Formula; Symmetry; Functional; Result
AlCr2VS6; No. 146; r2SCAN; mean atomic volume 17.3 Å³/atom
Mg30ZnTiO32; No. 123; r2SCAN+U; "Ti NQCC (absolute value) 34.5 MHz; highest zero-field quadrupole resonance frequency of the Ti nuclei 7.39 MHz"
La3YSb2; No. 71; r2SCAN+rVV10; "unscreened free-carrier plasma energy ħω_p 2.67 eV; lowest of the three principal unscreened plasma energies 1.92 eV; lowest plasmon energy 11.86 eV; solar absorptance at zero transmittance 53 %; T_vis of a 10 nm film 38 %; bandwidth of hyperbolic dispersion 0.00 eV"
LaAg3Al; I4mm; r2SCAN; "interband ε_2 at 3 eV 5.1; interband ε_2 at 5 eV 7.0"
PuOI; No. 129; r2SCAN+rVV10; magnitude of the spin contribution to the plutonium magnetic moment in the presence of SOC 4.19 μB
CsNa2PuF6; No. 146; r2SCAN shifted to the HSE06 gap; "photon energy at which the direct absorption coefficient reaches 1 μm⁻¹ 6.23 eV; calculated excess of the optical onset over the energy gap 2.45 eV; photon energy at which the direct absorption coefficient reaches 10 μm⁻¹ 6.79 eV; direct-transition absorption coefficient α(589 nm) 0.00 per μm; photovoltaic efficiency limit of a 0.5 μm film from direct optical transitions 0.1 %"
Pr5GeSi2; No. 140; r2SCAN; "(ρλ)_max (worst transport axis) 48.8 ×10⁻¹⁶ Ω m²; spin polarization of the current 28 %"
LaCuSnTeSe2; No. 63; r2SCAN+rVV10 shifted to the HSE06 gap; "calculated excess of the optical onset over the energy gap 0.50 eV; photon energy at which the direct absorption coefficient reaches 10 μm⁻¹ 2.21 eV; direct-transition absorption coefficient α(589 nm) 4.9 per μm; photovoltaic efficiency limit of a 0.5 μm film from direct optical transitions 19.0 %"
CaCuAl; No. 189; r2SCAN; "per-atom electron population of the occupied Cu(3d) states 9.8; copper 3d band centre (filled states only, Fermi level at zero) -3.21 eV; per-atom electron population of the occupied Al(3p) states 2.8; aluminum 3p band centre (filled states only, Fermi level at zero) -2.36 eV"
ScCuAu4Zn2; No. 166; r2SCAN; "principal component of the electric field gradient at the scandium site -0.32 ×10²¹ V/m²; quadrupole asymmetry parameter for scandium 0.00; Sc NQCC (absolute value) 1.71 MHz; highest zero-field quadrupole resonance frequency of the Sc nuclei 0.366 MHz; principal component of the electric field gradient at the copper site 0.52 ×10²¹ V/m²; quadrupole asymmetry parameter for copper 0.00"
In3WO7; P1; r2SCAN+U; bulk elastic modulus 173 GPa
YNiRhGe2; I-4m2; r2SCAN; "per-atom electron population of the occupied Y(4d) states 2.1; yttrium 4d band centre (filled states only, Fermi level at zero) -2.80 eV; per-atom electron population of the occupied Ni(3d) states 8.8; nickel 3d band centre (filled states only, Fermi level at zero) -2.30 eV; per-atom electron population of the occupied Rh(4d) states 8.4; rhodium 4d band centre (filled states only, Fermi level at zero) -3.12 eV"